Calculated properties

| crystal | space group | case | theory | remark | S at carrier concentration 1e+18 cm⁻³ and T = 300 K [μV/K] | S at carrier concentration 1e+19 cm⁻³ and T = 300 K [μV/K] | S at carrier concentration 1e+20 cm⁻³ and T = 300 K [μV/K] | S at carrier concentration 1e+21 cm⁻³ and T = 300 K [μV/K] |
|---|---|---|---|---|---|---|---|---|
| TlCu$_{3}$Se$_{2}$ | C2/m, #12 | positive charge carriers (holes) | r²SCAN + spin-orbit coupling | The undoped crystal's own electrons and holes change the coefficient by 10 μV/K or more up to 10¹⁹ per cm³ at 300 K, up to 10²⁰ at 600 K and up to 10²⁰ at 900 K, and the second set's often at heavier doping and lower temperature too. Those values, of which some even have their sign reversed, hang on the gap, and on giving electrons and holes the same relaxation time. r2SCAN usually makes a gap too narrow. HSE06 gives these bands a gap of 0.62 eV | 130 | 312 | 151 | 45 |